First-principles data

tetragonal PdRu7Si4 in I-42m; r²SCAN; electronic density of states near the Fermi level (within about 0.4 eV): 1.050 states/eV per atom
orthorhombic Ti2Rh4SiGe in Cmmm; r²SCAN; electronic density of states near the Fermi level (within about 0.4 eV): 0.468 states/eV per atom; ω_max(Γ) of the simulation cell: 360.6 cm^-1
trigonal HfZr4TaN6 in P3m1; r2SCAN+SOC; electronic density of states near the Fermi level (within about 0.4 eV): 0.279 states/eV per atom
trigonal Ti5S2Se6Te2 in P3m1; r2SCAN+rVV10; electronic density of states near the Fermi level (within about 0.4 eV): 0.371 states/eV per atom
tetragonal Sc2CoAl8 in P4/mmm; SCAN; electronic density of states near the Fermi level (within about 0.4 eV): 0.319 states/eV per atom
AlB2-type tantalum diboride; GGA-PBEsol; electronic density of states near the Fermi level (within about 0.4 eV): 0.332 states/eV per atom; ħω_p (directional average): 9.227 eV; Drude ħω_p (ab-plane component): 9.113 eV; ωp ∥ c: 9.451 eV; ρ0λ averaged over transport directions: 5.697 10⁻¹⁶ Ω m²; ρ0λ within the basal plane: 5.770 10⁻¹⁶ Ω m²
monoclinic HfAu2CuZn2 in C2/m; HSEsol; electronic density of states near the Fermi level (within about 0.4 eV): 0.394 states/eV per atom
B31 nickel monosilicide; LAK; electronic density of states near the Fermi level (within about 0.4 eV): 0.264 states/eV per atom